Simulation summary

HSE06 on r²SCAN geometries gives a Ga atom (bonded to 4 O at 1.85 to 1.86 Å) in amorphous InGaZnO4 (defect-free, quenched sample 2) (remark: such values missed their lab check; a learned potential made the glass) a quadrupole coupling C_Q of ⁷¹Ga of 21.3 MHz. LAK on r²SCAN geometries gives a Ga atom (bonded to 5 O; to 4 O without the defect; 2.58 Å from the defect) at interstitial H (charge -1; as H on metal; nearest metals In at 1.9 Å, In at 2.0 Å, Ga at 2.6 Å, In at 2.9 Å and Ga at 3.4 Å) in amorphous In-Ga oxide (In:Ga = 1:1) (remark: such values missed their lab check; a learned potential made the glass; usually not the lowest form at this charge; includes a lasting rearrangement of the glass) a quadrupole coupling C_Q of ⁷¹Ga of -9.9 MHz. r²SCAN with semicore states gives a Ga atom (bonded to 5 O at 1.82 to 2.13 Å) in amorphous In-Ga-O with In:Ga = 1:5 (sample 1, generated by quenching, no defect introduced) (remark: such values missed their lab check; a learned potential made the glass) a quadrupole coupling C_Q of ⁷¹Ga of 14.3 MHz. HSE06 on r²SCAN geometries predicts that a Ga atom (bonded to 5 O; 3.07 Å from the defect) at interstitial H (charge +1; as a hydroxyl; nearest metals Ga at 2.5 Å, Ga at 2.5 Å, Zn at 2.6 Å, Zn at 2.9 Å and Ga at 3.1 Å) in amorphous Ga-Zn-O with Ga:Zn = 5:1 (remark: such values missed their lab check; a learned potential made the glass) has a quadrupole coupling C_Q of ⁷¹Ga of -17.8 MHz. HSE06 on r²SCAN geometries predicts that a Ga atom (bonded to 4 O; 3.42 Å from the defect) at an O vacancy holding two H (charge 0; as two H on metals; the missing O was bonded to 1 Ga and 3 Zn; nearest metals Zn at 1.7 Å, Zn at 1.9 Å, Zn at 1.9 Å, Ga at 2.4 Å and In at 3.5 Å) in amorphous In-Ga-Zn-O (In:Ga:Zn = 1:2:1) (remark: such values missed their lab check; a learned potential made the glass; includes a lasting rearrangement of the glass) has a quadrupole coupling C_Q of ⁷¹Ga of 13.8 MHz. HSE06 on r²SCAN geometries predicts that a Ga atom (with a share of the trapped electrons; neighbours O at 1.85, 1.89 and 1.90 Å; nearest metal In at 2.67 Å; 5.32 Å from the defect) at interstitial H (charge -1; as a hydroxyl; nearest metals Ga at 2.4 Å, In at 2.4 Å, In at 2.7 Å, Ga at 2.9 Å and In at 2.9 Å) in amorphous In-Ga-Zn oxide (In:Ga:Zn = 5:1:3) (remark: such values missed their lab check; a learned potential made the glass; the structure isn't a minimum in HSE06; metals trap two of the electrons, and in HSE06 such forms are almost never as stable as charge +1; includes a lasting rearrangement of the glass) has a quadrupole coupling C_Q of ⁷¹Ga of 23.1 MHz and a field-gradient asymmetry η of 0.46. LAK on r²SCAN geometries predicts that a Ga atom (bonded to 5 O; 3.81 Å from the defect) at interstitial H (charge -1; as H on metal; nearest metals Ga at 1.5 Å, Ga at 2.9 Å, Ga at 2.9 Å, Ga at 3.0 Å and Ga at 3.3 Å) in amorphous Ga2O3 (remark: such values missed their lab check; a learned potential made the glass; usually not the lowest form at this charge; the sign means little, as η is near 1) has a quadrupole coupling C_Q of ⁷¹Ga of 22.9 MHz. HSE06 on r²SCAN geometries gives a Ga atom (bonded to 4 O; 3.34 Å from the defect) at interstitial H (charge -1; as H on metal; nearest metals Ga at 1.6 Å, Zn at 2.6 Å, Zn at 2.9 Å, Zn at 3.0 Å and Zn at 3.0 Å) in amorphous In-Ga-Zn oxide (In:Ga:Zn = 1:1:4) (remark: such values missed their lab check; a learned potential made the glass; usually not the lowest form at this charge) a quadrupole coupling C_Q of ⁷¹Ga of -9.1 MHz.